tetragonal Zr₄MnIr₃ (space group No. 139) by r²SCAN => reflectance (450 nm) 44 %, reflectance (550 nm) 53 %, reflectance (633 nm) 59 %, reflectance (650 nm) 60 %
monoclinic Mg₂NiCl₆ (space group No. 12) by r2SCAN+U+rVV10 => energy above hull 6 meV/atom, density 2.76 g/cm³
Mg2Au3Al (space group Cmmm) by r²SCAN => formation energy -0.53 eV/atom
orthorhombic Ti₂Pd₆Cu (space group No. 69) by r²SCAN => mean Bader basin volume (Ti) 9.1 Å³, mean Bader basin volume (Pd) 17.1 Å³, mean Bader basin volume (Cu) 11.8 Å³
orthorhombic Hg₂InCl (space group No. 63) by r2SCAN+rVV10 (remark: elastically unstable) => density 8.57 g/cm³
triclinic C₁₅H₁₆O₄S (space group No. 2) by r2SCAN+rVV10 shifted to the HSE06 gap => onset of direct absorption at 1 per μm 4.07 eV, calculated onset above band gap 0.03 eV, onset of direct absorption at 10 per μm 4.69 eV, direct absorption at 589 nm 0.00 per μm, efficiency of an ideal solar cell 0.5 μm thick by direct absorption 0.0 %
NaY2SbO6 (space group R3) by HSE => calculated band gap 5.16 eV
tetragonal TiNbPt₆ (space group No. 123) by r²SCAN => net magnetic moment 0.00 μB/atom
K2TlUSe4 (space group P2/m) by r2SCAN+rVV10 => hole mass (at 7° from the normal to the ab plane) 0.64 m_e, hole mass (along b) 1.5 m_e, hole mass (at 7° from a) 4.5 m_e
orthorhombic Nb₂N₃ (space group No. 62) by r²SCAN (remark: metallic, and in good metals electrons carry most of the heat) => bulk over shear modulus 2.18, longitudinal sound speed 8.34 km/s, transverse sound speed 4.45 km/s, mean sound speed 4.97 km/s, Debye temperature 687 K, minimum lattice thermal conductivity 2.1 W/(m K)
monoclinic CsCl₄F (space group No. 12) by r2SCAN+rVV10 => mean Bader charge (Cs) 0.91 e, mean Bader charge (Cl) -0.06 e, mean Bader charge (F) -0.66 e
tetragonal Ca₂Rh₄Ga₃Ge (space group No. 115) by r²SCAN => formation energy -0.75 eV/atom
Cu2InSn (space group Amm2) by r²SCAN => electrons per atom (filled shells, Cu 3d) 9.7, band centre from the Fermi level (filled shells, Cu 3d) -3.45 eV, electrons per atom (filled shells, In 5s) 1.4, band centre from the Fermi level (filled shells, In 5s) -5.26 eV, electrons per atom (filled shells, In 5p) 2.2, band centre from the Fermi level (filled shells, In 5p) -3.79 eV
SbSe6IF6 (space group P2/c) by r2SCAN+rVV10 => electron density of states mass 2.8 m_e, effective density of conduction states at 300 K 1.2e+20 per cm³, distance to the next conduction band 0.28 eV, hole mass 3.8 m_e, hole density of states mass 5.8 m_e, effective density of valence states at 300 K 3.5e+20 per cm³
orthorhombic TiIrZn₂ (space group No. 59) by r²SCAN => interband ε2 (3 eV) 18, interband ε2 (5 eV) 9.2
tetragonal LaNi₄Al₈ (space group No. 139) by r²SCAN => interband ε2 (0.5 eV) 67, interband ε2 (0.75 eV) 43, interband ε2 (1 eV) 35, interband ε2 (1.25 eV) 29, interband ε2 (1.5 eV) 23, interband ε2 (2 eV) 17